Calculated properties

| formula | space group | functional | energy of the trivalent state above the divalent one [eV per ion] | shrinkage in volume from the divalent to the trivalent state [%] |
|---|---|---|---|---|
| PtEuSi | P-6m2, #187 | r2SCAN+U | 0.38 | 8.1 |
| Mg₂EuAs₂ | P-3m1, #164 | r2SCAN+U | 1.61 | 7.0 |